Simulation summary

Task: estimate the r2SCAN+rVV10 result for a 5-layer stack of BN in Ab Bc Cb Bc Cb stacking (stacking written from the bottom layer up, anion sites capitalized) (remark: not checked against measurements).
Answer: change in average atomic-site electrostatic potential from layer 4 to layer 5 (numbered from the bottom up) -26.2 mV and sheet density of electrons donated by layer 4 to layer 5 above 0.17 ×10¹² cm⁻²

Q: What does r2SCAN+rVV10 give for a 5-layer stack of WSe2 in AbA BcB CaC AbA BaB stacking (stacking written from the bottom layer up, anion sites capitalized) (remark: not checked against measurements)?
A: The change in average atomic-site electrostatic potential from layer 4 to layer 5 (numbered from the bottom up) is -8.1 mV and the sheet density of electrons donated by layer 4 to layer 5 above is 0.08 ×10¹² cm⁻².

Q: What does r2SCAN+rVV10 give for a 5-layer stack of WS2 in AbA BcB AbA BcB CbC stacking (sites lettered from the bottom, anions in capitals) (remark: not checked against measurements)?
A: The change in average atomic-site electrostatic potential from layer 4 to layer 5 (numbered from the bottom up) is -7.5 mV and the sheet density of electrons donated by layer 4 to layer 5 above is 0.05 ×10¹² cm⁻².